First-principles data

Compound & Case & Theory & Remark & Result \\
\hline
gaseous NbCl5(NHMe2) & name: pentachloro(dimethylamine)niobium & B2GP-PLYP-D3(BJ)//ωB97X-D3(BJ) & not checked against measurements & vertical ionization energy 10.42 eV; adiabatic ionization energy (the cation is in loosely held pieces) 8.88 eV; vertical electron affinity 2.38 eV; adiabatic electron affinity 2.75 eV; anion vertical detachment energy 2.94 eV \\
CdTe (F-43m) with N on 6.25% of the Te sites (9.0×10²⁰ cm⁻³) & periodic array of neutral dopants, at the undoped r2SCAN+rVV10 lattice, no spin-orbit coupling & LAK on r²SCAN geometries & not checked against measurements & calculated band gap of the undoped host 1.412 eV \\
zinc-blende ZnSe & Pt$_{\mathrm{Zn}}$ & DFT-HSE06 & - & distance from the Pt atom to its nearest neighbour, Se (charge -2) 2.38 Å; displacement of the Pt atom from the lattice site (charge -2) 1.18 Å \\
amorphous 2:1:2 indium-gallium-zinc oxide & 14 Ga atoms, defect-free, melt-quenched sample 6 & DFT-r2SCAN & not checked against measurements; a learned potential made the glass & mean initial-state Ga 1s binding-energy shift (of the 9 bonded to 4 O, relative to the mean of all) -0.08 eV; mean initial-state Ga 1s binding-energy shift (of the 5 bonded to 5 O, relative to the mean of all) 0.14 eV \\